When orthorhombic Ag1 Au3 O8 (Amm2) is calculated with PBE+D3(BJ), the D(E) averaged from about 0.4 eV below to about 0.4 eV above EF is 0.329 states/eV per atom.